Calculated properties

Si at the Σ11 (332)[1-10] symmetric tilt grain boundary in fcc Cu, substituting for Cu, 3.34 solute atoms per nm² by PBEsol + Landauer transport (remark: the same calculation in r2SCAN missed its lab check on pure metals' clean boundaries; may not be converged) -> solute-induced increase in specific grain boundary resistance 0.079 fΩ m², specific resistance (resistance × area) 0.261 fΩ m², mean electron reflectivity 22.7 %, Landauer conductance per unit area 0.8681 ×10¹⁵ S/m²